Simulation summary

[r2SCANh] Li2Sn2TeSe2 (space group R-3m, no. 166): magnetic moment = 0.0 μ_B/atom